{"compound": "cubic yttrium oxide", "space_group": "No. 206", "system": "complex formed by a substitutional germanium impurity at the yttrium site and a substitutional fluorine impurity at the oxygen site, charge -1, spin 1/2, on the Y site with 6 O at a mean 2.28 Å, about C1 symmetry, nucleus: Y with 1 F at 2.22 Å and 5 O at 2.23 to 2.34 Å, 3.48 Å from the atom with the most spin", "method": "DD-PBE0 on HSE06 geometries", "site spin magnetisation (Voronoi-cell integration) [electrons]": 0.057}
{"compound": "A-lanthanum oxide", "system": "complex formed by a substitutional nitrogen impurity at the oxygen site and a substitutional germanium impurity at the lanthanum site, charge +1, spin 1/2, on the O site with 4 La at a mean 2.39 Å, about C1 symmetry, nucleus: N with 1 Ge at 1.83 Å and 4 La at 2.61 to 3.26 Å, part of the defect and with the most spin", "method": "r2SCAN on HSE06 geometries", "remark": "this charge is never the stable one", "site spin magnetisation (Voronoi-cell integration) [electrons]": 0.797}
{"compound": "a free-standing (111) film of 6 cation layers cut from monoclinic (P21/c) HfO2", "system": "bare, doped with 1 La for Hf and 1 interstitial H per 49 Å² cell, dopants in the second cation layer", "method": "r2SCAN+rVV10", "remark": "this method missed its lab check", "seg. energy w.r.t. mid-film (negative means favorable) [eV per La]": -1.037}
{"compound": "zinc telluride", "system": "complex formed by interstitial hydrogen and the zinc vacancy, energetically preferred configuration in each charge state", "method": "DFT-HSE06", "remark": "not checked against measurements", "trap level Et − Ev (-1/0) [eV]": 0.16, "dε(0/-1)/dP, referenced to the VBM [meV/GPa]": -17, "d[EC − ε(0/-1)]/dP [meV/GPa]": 126}
{"compound": "amorphous InGaZnO₄ cooled from the melt at 270 K/ps", "system": "Ga atom (with a share of the trapped electrons; neighbours O at 1.86, 1.86 and 1.87 Å; nearest metal Zn at 2.53 Å; 1.71 Å from the defect) at an O vacancy with one H 2.1 Å away (charge -1; as H on metal; the missing O was bonded to 1 Ga and 3 Zn; the metals nearest to the vacant site are Ga at 1.7 Å, Zn at 1.8 Å, Zn at 2.0 Å, Zn at 2.6 Å and Zn at 2.7 Å)", "method": "DFT-r2SCAN", "remark": "a learned potential made the glass; it may ionize in a larger cell; metals trap two of the electrons, and in HSE06 such forms are almost never as stable as charge +1; includes a lasting rearrangement of the glass", "increase in s-electron count within the atomic sphere relative to the same atom without the defect": 0.09}
{"compound": "elementary step Mo(C₆H₆)(CO)₃(ads) → Mo(cyclo[CCHCHCHCHCH])(CO)₃(ads) + H(ads) on Mo(110) precovered with 9.1 CO nm⁻²", "system": "slab area 1.75 × 10⁻¹⁴ cm² per cell", "method": "harmonic transition-state theory on r2SCAN+rVV10//rev-vdW-DF2", "remark": "the same calculation in rev-vdW-DF2 missed its lab check on clean surfaces' barriers; the barrier may be too high, as the path starts above the reactants' lowest state; may be too fast, as any rise to the separated fragments isn't counted", "log10 k_fwd (s⁻¹) at 200 °C": -15.8, "log10 k_fwd (s⁻¹) at 300 °C": -10.5, "log10 k_fwd (s⁻¹) at 400 °C": -6.8}
{"compound": "Ge atom dissolved interstitially in amorphous Ta₅₀Si₂₀N₃₀", "system": "atom relaxed after insertion at the largest voids, unweighted mean over sites", "method": "RPBE on r2SCAN geometries", "remark": "the same calculation in r2SCAN missed its lab check; a learned potential made the glass; the glass settled further at some sites; single hops understate the barrier to diffusion", "activation energy of the lowest-barrier elementary jump [eV]": 1.42, "solution energy at the transition state of the lowest-barrier hop (bulk Ge reference) [eV]": 2.29}
{"compound": "ferroelectric orthorhombic hafnium oxide", "system": "complex formed by a substitutional fluorine impurity at the oxygen site and a substitutional fluorine impurity at the oxygen site, charge -1, spin 1/2, on the O site with 3 Hf at a mean 2.10 Å and the O site with 4 Hf at a mean 2.18 Å, about C1 symmetry, nucleus: Hf with 6 O at 2.13 to 2.23 Å and 1 F at 2.30 Å, 3.31 Å from the atom with the most spin", "method": "DFT-HSE06", "remark": "hardly checked against measurements for such a metal; this charge is never the stable one; the electron may be partly the host's own; the orbital term is left out, and may be large; the isotropic part lacks core polarization", "Hf-177 isotropic HFCC [MHz]": -29.1, "¹⁷⁷Hf dipolar HFC A_dip (A∥ = A_iso + 2A_dip) [MHz]": 2.34}
{"compound": "amorphous indium gallium oxide (1:1 In:Ga) with one O replaced by F", "system": "O site originally coordinated by Ga (2.02 Å) and three In (2.09, 2.17 and 2.33 Å)", "method": "DFT-HSE06", "remark": "a learned potential made the glass; not checked against measurements; one site in one model", "Fermi level, counted upwards from the conduction band minimum, at which the ion takes two electrons and parts into a neutral O vacancy and a distant ion (charge +1) [eV]": 0.18}
{"compound": "OsAl", "space_group": "No. 221", "system": "freestanding (111) thin film (t = 0.43 nm), 5-atomic-layer slab, Al termination on both surfaces, 300 K, current ∥ [12̄1]", "method": "RPBE on rescaled r2SCAN geometries", "remark": "not checked against measurements; functionals differ widely on its moments", "ballistic conductance per unit width at E − EF = -0.2 eV [G₀/nm]": 6.19, "ballistic conductance per unit width at E − EF = -0.1 eV [G₀/nm]": 6.29, "ballistic conductance per unit width at E − EF = +0.1 eV [G₀/nm]": 5.23, "ballistic conductance per unit width at E − EF = +0.2 eV [G₀/nm]": 4.73}
{"compound": "monoclinic gallium oxide", "system": "complex formed by the gallium vacancy and a substitutional sulfur impurity at the oxygen site, charge 0, spin 1/2, on the Ga site with 4 O at a mean 1.84 Å and the O site with 3 Ga at a mean 1.87 Å, about C1 symmetry, nucleus: Ga with 3 O at 1.83 to 1.87 Å and 1 S at 2.30 Å, 2.3 Å from the atom with the most spin", "method": "DD-PBE0 on HSE06 geometries", "remark": "a lower, rearranged state exists", "CQ(⁶⁹Ga) [MHz]": 38.4, "site spin magnetisation (Voronoi-cell integration) [electrons]": 0.010}
{"compound": "ZnF2(110) with one added ZnF2 unit", "system": "reaction Zn(Me2amd)* + F* + H(Me2amd)(g) → Zn(Me2amd)2* + HF(g) (Me2amd = N,N'-dimethylacetamidinate) at the added Zn atom (originally bonded to 5 F), 1.65 nm² cell", "method": "ωB97M-V//r2SCAN+rVV10", "remark": "not checked against measurements", "reaction energy of the ligand's uptake [eV]": -0.33}
{"compound": "a-InGaZnO (In:Ga:Zn = 2:1:1)", "system": "In atom (bonded to 5 O; 3.61 Å from the defect) at an O vacancy holding one H (charge -1; as H on metal; the missing O was bonded to 1 In, 1 Ga and 1 Zn; nearest metals Ga at 1.5 Å, In at 1.8 Å, Zn at 2.1 Å, In at 3.6 Å and In at 3.6 Å)", "method": "DFT-r2SCAN", "remark": "such values missed their lab check, which had only other elements; a learned potential made the glass; it may ionize in a larger cell; metals trap two of the electrons, and in HSE06 such forms are almost never as stable as charge +1", "¹¹⁵In nuclear quadrupole coupling constant (C_Q) [MHz]": 308, "quadrupole asymmetry parameter η": 0.62}
{"compound": "α-cristobalite SiO2(101) with 4.9 single silanols per nm²", "system": "band of the Si-O stretch of OH bonded to Hf and Si (mixed with the torsion of OH bonded to Si; 2 modes per cell) at the reacting site after the step O-HfCl3* + H2O → O-HfCl2(OH)* + HCl (earlier: HfCl4 binds at O-H and loses Cl as HCl), 1.6 nm² cell", "method": "r2SCAN+rVV10", "remark": "the product may have lower forms", "mean length of the bonds involved in the stretch [Å]": 1.676, "Cartesian interatomic force constant along the bond [eV/Å²]": 18.8, "weight of the assigned motion in the band [%]": 49}
{"compound": "V-doped 2H-MoSe₂ (P63/mmc) with 4.17% of Mo sites substituted (6.7×10²⁰ cm⁻³)", "system": "layered bulk crystal, periodic neutral dopants, pristine r2SCAN+rVV10 cell, no SOC", "method": "HSE06 on r2SCAN+rVV10 geometries", "remark": "not checked against measurements", "doped-to-undoped band velocity ratio at the Fermi surface, corrected for supercell band folding": 0.95, "unfolded-band spectral weight at kF [%]": 78, "contribution of vanadium orbitals to the band on the Fermi surface (FS) [%]": 11, "fraction of the band on the replaced host atom prior to doping, at the Fermi surface [%]": 3.2}
{"compound": "bare Co(0001)", "system": "reaction Ti(NMe2)4 → Ti(NMe2)3* + NMe2* (dissociative adsorption), 0.84 nm² cell", "method": "r2SCAN+rVV10", "remark": "crowded by its periodic images", "ZPE shift of the forward reaction barrier, from the adsorbed state [eV]": -0.02, "ZPE(TS) − ZPE(separated reactants) [eV]": -0.02}